First-principles data

The (11-1) face of Rb2BaSiO4 (C2/m) was studied in DFT-LDA, where its surface energy γ equals 0.40 J/m^2. The (11-20) face of Ag2Ta4O11 (R-3c) was studied in r2SCAN meta-GGA, where its surface energy γ equals 1.09 J/m^2.